HfZrNb$_{3}$CN$_{4}$ (Imm2), -1% biaxial strain parallel to (001) by PET-OMAD-S (machine-learned potential) → energy relative to the unstrained cell 3.465 meV/atom, mean in-plane stress, positive in tension -4.990 GPa
stishovite (silicon(IV) oxide) (P4$_{2}$/mnm), uniaxial strain ε = +1.5% along [100] by BKS (force field) → energy relative to the unstrained cell 2.729 meV/atom, uniaxial stress, positive in tension 7.639 GPa
TaWMo2Se8 (Cm), +1.5% uniaxial strain along [001] by PBE+D3(BJ) → energy relative to the unstrained cell 2.305 meV/atom, uniaxial stress, positive in tension 2.497 GPa
Ga2Al3PSb4 (R3m), +1% biaxial strain in the (0001) plane by r²SCAN → energy relative to the unstrained cell 2.152 meV/atom, mean in-plane stress, positive in tension 1.274 GPa
Ru4Ge3Si (R3), +2% biaxial strain in the (0001) plane, other dimensions held by PET-OMat-S+D3(BJ) (machine-learned potential) → energy relative to the unstrained cell 14.68 meV/atom, mean in-plane stress, positive in tension 8.107 GPa
Ni$_{3}$PtSi$_{4}$ (Pm), uniaxial strain ε = -2.4% along [001] by PET-OMAD-S (machine-learned potential) → energy relative to the unstrained cell 3.167 meV/atom, uniaxial stress, positive in tension -3.353 GPa
strontium gallium tantalate (I4/m), biaxially strained by +1% in the (001) plane, cell otherwise fixed by PET-OMat-S+D3(BJ) (machine-learned potential) → energy relative to the unstrained cell 2.720 meV/atom, mean in-plane stress, positive in tension 3.422 GPa
In$_{3}$Ga$_{3}$WO$_{12}$ (R3), -2% biaxial strain parallel to (0001) by GGA-PBE → energy relative to the unstrained cell 5.265 meV/atom, mean in-plane stress, positive in tension -3.442 GPa